Simulation summary

ZnMgO₂ (P4/mmm), at 10 GPa by DFT (LDA) → calculated bandgap energy 1.89 eV [measured: Mg0.5Zn0.5O (alloy): band gap 4.5 eV (film, metastable solid solution)]
TiNi2Ga (P4/mmm) by DFT (LDA) → calculated bandgap energy 0.00 eV